DFT results

r²SCAN+rVV10 with independent particles and HSE06's gap, at long wavelengths run on barium nitride hydride in R3̄m, No. 166, gap: HSE06, wavelength: 589, thickness: 500 finished: long-wave refractive index by independent particles = 2.40, long-wave birefringence by independent particles = 0.000
r²SCAN+rVV10 run on Hf2SnTeSe4 in P3m1 finished: net magnetic moment = 0.00 μB per atom
r2SCAN run on Fe5Si2P in I4/mcm finished: volume = 11.5 Å³ per atom
r2SCAN run on TaFeB in P6̄2m, No. 189 finished: density = 12.49 g/cm³, energy above competing phases = 32 meV/atom, cohesive energy = 6.84 eV/atom, states at Fermi level = 0.39 per eV per atom
r²SCAN+rVV10 run on W₂Te₃Se in R3m, No. 160 finished: volume = 24.7 Å³ per atom
r2SCAN run on Li4NF in C2/c finished: formation energy = -1.33 eV per atom
r2SCAN run on NiOsCu₂Al₆ in P3m1, No. 156 finished: formation energy = -0.42 eV per atom
r²SCAN+U run on Lu4CuFe3O12 in P-1 finished: largest atomic moment = 3.93 μB, magnetisation = 0.16 T, lead of parallel spins over the best other order = -93 meV per magnetic atom
HSE06 run on KTlF₄ in P3₁21, No. 152 finished: net magnetic moment = 0.00 μB per atom
PBE run on LaCo₂Ni₂B₄ in P4̄, No. 81 finished: net magnetic moment = 0.00 μB per atom
r²SCAN+rVV10 run on ScBr3 in R-3c finished: calculated least direct gap = 2.77 eV [measured: ScBr3 (R-3): optical gap = 3.5 eV (p to d band edge, approximate, optical absorption)]
PBEsol run on chromium trifluoride in Fd3̄m, No. 227 finished: width W of the frontier d bands = 1.05 eV, strongest hopping in the frontier d bands = 0.171 eV, spread of the frontier d orbitals' levels = 0.07 eV